Simulation summary

With r²SCAN+U+rVV10, we obtain for FeTlF4 (P-62m) a mean atomic volume of 16 Å³/atom.
Calculations on Al2Pd2Sr (I4/mmm) with r²SCAN yield a mean atomic volume of 21 Å³/atom.
With r²SCAN+rVV10, we obtain for Zr4Mg6As3Se7 (P-3m1) a mean atomic volume of 20 Å³/atom.
Calculations on Pt3Ni4V2Ti (C2/m) with r²SCAN yield a mean atomic volume of 13 Å³/atom.
Calculations on PtAl3 (Pm-3n) with PBE yield a mean atomic volume of 15 Å³/atom.
With r²SCAN+U, we obtain for rubidium ferrate (Pnma) a mean atomic volume of 18 Å³/atom.
Calculations on PtPb2I6 (C2/m) with r²SCAN+rVV10 yield a mean atomic volume of 37 Å³/atom.
With r²SCAN, we obtain for Al3Rh2Ni (P4/mmm) a mean atomic volume of 13 Å³/atom.
With r²SCAN+U, we obtain for TcCrBa2O6 (P63mc) a mean atomic volume of 13 Å³/atom.
Calculations on Ni2CoCaB2 (P6/mmm) with r²SCAN yield a mean atomic volume of 11 Å³/atom.
With r²SCAN, we obtain for InZn2Ca (Pmma) a mean atomic volume of 21 Å³/atom.
Calculations on PbIr3LaB (P6/mmm) with r²SCAN yield a mean atomic volume of 17 Å³/atom.